* a free-standing (011) film of 8 cation layers cut from monoclinic (P21/c) Hf0.5Zr0.5O2, Hf and Zr in alternate planes, with 1 NH3 taken up on each face per 38 Å² cell: r²SCAN+rVV10 (remark: not checked against measurements; sensitive to the arrangement of H) cation layer 7–8 spacing change vs. bulk (layer 1 on the higher-E_vac side) -8.2 %